m-ZrO$_2$, substitutional lithium on the zirconium site, charge -2, spin 1/2, about C1 symmetry, nucleus: Zr with 7 O at 2.05 to 2.27 Å, 4.77 Å from the atom with the most spin / HSE06 (remark: this charge is never the stable one; the isotropic part lacks core polarization) / anisotropic component (A∥ − A$_{iso}$)/2 of the ⁹¹Zr hyperfine tensor: -0.66 MHz